Computed values

Q: What does PBEsol on HSE06 geometries give for the Ga_Al–Cu_i pair in sapphire (alumina) (charge 0, spin 1/2, about C3 symmetry, nucleus: Al with 6 O at 1.85 to 2.00 Å, 2.79 Å from the atom with the most spin, mean of 3 alike) (remark: this charge is never the stable one; the isotropic part lacks core polarization)?
A: The isotropic ²⁷Al hyperfine coupling a is 0.05 MHz and the axial ²⁷Al hyperfine coupling b (A∥ = a + 2b) is 0.42 MHz.

Task: estimate the HSE06 hybrid DFT result for the C_N–O_N pair in AlN (aluminum nitride) (charge -1, spin 1/2, about Cs symmetry, nucleus: Al with 3 N at 1.90 to 1.95 Å and 1 O at 2.02 Å, with the most spin, mean of 2 alike) (remark: this charge is never the stable one; the isotropic part lacks core polarization).
Answer: isotropic ²⁷Al hyperfine coupling a 212 MHz and axial ²⁷Al hyperfine coupling b (A∥ = a + 2b) 18.1 MHz